Simulation summary

1. thermal ALD of CuAl2 on Al/Cu-terminated θ-CuAl2(101) from [CuI]3, then Al(C2H5)3, doses: 10 Pa for 2 s then 100 Pa for 10 s, with 5 s purges: a mean-field microkinetic model on rev-vdW-DF2 (worse than guessing on published processes) (remark: this model missed its lab check; growth may be false or begin too cold, as the functionals may put it too far downhill; growth from the precursor alone may be false; saturation is unsure, as dense layers rebuild the surface; unlimited, CVD-like growth from an endless supply of gas, off the film's composition) net Al growth per cycle (200 °C) 7.8 atoms/nm², net Cu growth per cycle (200 °C) 1900 atoms/nm², net Al growth per cycle (300 °C) 1400 atoms/nm², net Cu growth per cycle (300 °C) 42000 atoms/nm², net Al growth per cycle (400 °C) 57000 atoms/nm², net Cu growth per cycle (400 °C) 150000 atoms/nm²
2. thermal ALD of CuAl on Al/Cu-terminated η2-CuAl(001) (axes b < c < a) from [Cu(iPr-amd)]2, then AlCl3, then H2, doses: 10 Pa for 2 s then 100 Pa for 10 s then 100 Pa for 10 s, with 5 s purges, iPr-amd: N,N'-diisopropylacetamidinate: a mean-field microkinetic model on r²SCAN+rVV10//rev-vdW-DF2 (worse than guessing on published processes) (remark: this model missed its lab check; growth from the precursor alone may be false; the precursor already loosens a ligand as it lands; the model has no sink for the precursor's carbon, so any that stays limits growth; saturation is unsure, as dense layers rebuild the surface; no growth of CuAl; that may be false, as this functional puts deposition too far uphill; not yet steady) net Al growth per cycle (100 °C) 0.00 atoms/nm², net Cu growth per cycle (100 °C) 0.033 atoms/nm²
3. thermal ALD of NiAl on Al-terminated NiAl(100) from Ni(iPr-amd)2, then Al(CH3CH(CH2)CH3)3, doses: 10 Pa for 2 s then 100 Pa for 10 s, with 5 s purges, iPr-amd: N,N'-diisopropylacetamidinate: a mean-field microkinetic model on optB88-vdW//rev-vdW-DF2 (worse than guessing on published processes) (remark: this model missed its lab check; the model has no sink for the precursor's carbon, so any that stays limits growth; no growth of NiAl, with solid C favoured; that may be false, as this functional puts deposition too far uphill; the co-reactant alone keeps depositing its own metal; not yet steady) net Al growth per cycle (400 °C) 0.027 atoms/nm², net Ni growth per cycle (400 °C) 0.00 atoms/nm²
4. thermal ALD of Ni$_2$Al$_3$ on Al-terminated Ni$_2$Al$_3$(10$\bar{1}$1) using Ni(CH2CHCH2)Cp, AlI$_3$ and H$_2$ dosed in that order, doses: 10 Pa for 2 s then 100 Pa for 10 s then 100 Pa for 10 s, with 5 s purges: a mean-field microkinetic model on r²SCAN+rVV10//rev-vdW-DF2 (worse than guessing on published processes) (remark: this model missed its lab check; growth from the precursor alone may be false; the model has no sink for the precursor's carbon, so any that stays limits growth; no growth of Ni2Al3, with solid C favoured; that may be false, as this functional puts deposition too far uphill) net Al growth per cycle (200 °C) 0.00 atoms/nm², net Ni growth per cycle (200 °C) 0.00 atoms/nm², net Al growth per cycle (300 °C) 0.00 atoms/nm², net Ni growth per cycle (300 °C) 0.00 atoms/nm²
5. thermal ALD of ZrAl3 on Al-terminated D023-ZrAl3(110) from Zr(CH3O)(MeCp)2(CH3), then Al(CH3)2Cl, then H2, doses: 10 Pa for 2 s then 100 Pa for 10 s then 100 Pa for 10 s, with 5 s purges: a mean-field microkinetic model on RPBE//rev-vdW-DF2 (worse than guessing on published processes) (remark: this model missed its lab check; the model has no sink for the precursor's carbon, so any that stays limits growth; no growth of ZrAl3, with solid ZrC favoured; that may be false, as this functional puts deposition too far uphill) net Al growth per cycle (200 °C) -0.15 atoms/nm², net Zr growth per cycle (200 °C) -0.051 atoms/nm², net Al growth per cycle (300 °C) 0.00 atoms/nm², net Zr growth per cycle (300 °C) 0.00 atoms/nm²
6. ABC-type thermal ALD of CoAl on Al/Co-terminated CoAl(110) (A = Co(Me-amd)2, B = AlI$_3$, C = H$_2$), doses: 10 Pa for 2 s then 100 Pa for 10 s then 100 Pa for 10 s, with 5 s purges, Me-amd: N,N'-dimethylacetamidinate: a mean-field microkinetic model on r²SCAN+rVV10//rev-vdW-DF2 (worse than guessing on published processes) (remark: this model missed its lab check; the model has no sink for the precursor's carbon, so any that stays limits growth; the precursor may be bound too weakly, as this method favours another spin; the slab's lower magnetic state isn't used; self-limited growth, off the film's composition, with solid AlN favoured) net Al growth per cycle (200 °C) 0.0081 atoms/nm², net Al growth per cycle (300 °C) 0.041 atoms/nm², net Co growth per cycle (300 °C) 1.6 atoms/nm²